Computed values

PBE gives AlIn5P3As3 (Cm, monoclinic) a ρ_calc of 4.761 g/cm3, an average nearest-neighbor distance of 2.531 Å, a lattice constant a of 7.326 Å, a lattice constant b of 12.69 Å, a cell parameter along the c axis of 7.309 Å and a conventional-cell β of 109.4 °.

r2SCAN predicts that WMoCSi (P3m1) has a lattice constant a of 2.987 Å and a cell parameter along the c axis of 6.499 Å.